First-principles data

| Compound | Symmetry | measured | Theory | ΔHf [eV/atom] |
|---|---|---|---|---|
| Sc₂OsB₂ | Cmmm | - | r2SCAN meta-GGA | -0.6 |
| Re₈OsIr | Amm2 | - | r2SCAN meta-GGA | -0.1 |
| Cu2ZnI4 | I-42m | - | r2SCAN+rVV10 | -0.4 |
| HgMo3S6 | P6322 | - | r2SCAN+rVV10 | -0.8 |
| AlBO3 | Cmcm | - | r2SCAN meta-GGA | -2.9 |
| KFe₂As₂ | I4/mmm | - | r2SCAN meta-GGA | -0.4 |
| LuCu₆Ta₇O₂₂ | C2 | - | r2SCAN+U | -2.5 |
| Ti₃Ag | Pm-3m | - | r2SCAN+rVV10 | 0.1 |
| Ta₅ZnGe₂ | I4/mcm | - | r2SCAN meta-GGA | -0.3 |
| Be2SiO4 | I-42m | Be2SiO4 (phenacite, R-3): formation enthalpy -2149.3 kJ/mol (298 K) | r2SCAN meta-GGA | -2.9 |
| BaGa₂Si₂As₂ | R-3m | - | r2SCAN+rVV10 | -0.5 |
| Li4NiN2 | Pmm2 | - | r2SCAN meta-GGA | -0.2 |
| LiMgPt | F-43m | - | r2SCAN meta-GGA | -0.4 |
| V6Si5 | Ibam | formation enthalpy -542 kJ/mol (298 K, Knudsen effusion mass spectrometry) | r2SCAN meta-GGA | -0.6 |
| La₂SiAs | Cmcm | - | r2SCAN+rVV10 | -1.3 |
| cation-ordered orthorhombic ZnTiN₂ | - | - | r2SCAN meta-GGA | -1.1 |
| Ti2TaNb4 | R-3m | - | r2SCAN meta-GGA | 0.0 |
| Be₁₅AlC₈ | F-43m | - | r2SCAN meta-GGA | -0.2 |
| SrAu₂Sn₂ | I4/mmm | - | r2SCAN meta-GGA | -0.5 |
| rutile TiO2 | P42/mnm | formation enthalpy -218 kcal/mol (rutile) | r2SCAN+U | -3.3 |
| KCu6Se2 | P4/mmm | - | r2SCAN meta-GGA | -0.3 |
| Cu₅ZnO₈ | I-4m2 | - | r2SCAN+U | -0.7 |
| MgSiAs₂ | C222 | - | r2SCAN meta-GGA | -0.4 |
| La3Mo4O12 | P1 | - | r2SCAN+U | -2.7 |
| Y₆Bi₂O₆Te | I4/mmm | - | r2SCAN meta-GGA | -3.0 |
| Hf₂ZrGeO₈ | I-42m | - | r2SCAN meta-GGA | -3.3 |
| SrAg₂SiTe₄ | I-42m | - | r2SCAN+rVV10 | -0.5 |
| Sc₆ZrN₇ | R-3 | - | r2SCAN meta-GGA | -2.2 |
| K2NiF4-type Ba₂RuO₄ | I4/mmm | - | r2SCAN meta-GGA | -2.3 |
| ordered CaLaAgSe₁.₅S₁.₅ | Pmn2₁ | - | r2SCAN meta-GGA | -1.8 |
| fcc Cd | - | Cd (α): formation enthalpy -0.14 kcal/mol (298 K, relative to gamma Cd) | r2SCAN+rVV10 | 0.0 |
| Pt₄Ge₃Bi₂Te₃ | R3 | - | r2SCAN+rVV10 | -0.4 |